| Compound | Space group | Functional | Result |
|---|---|---|---|
| orthorhombic CuGdRaS3 | Cmcm | r2SCAN | unsigned on-site spin magnetic moment (Gd, w/ SOC) 6.92 μ_B |
| Nb2Co2Ir | P4/mbm | r2SCAN | small-sphere absorption in water over the 400–700 nm range 7.5 μm²/μm³; small-sphere absorption in water over the 700–1350 nm range 2.8 μm²/μm³ |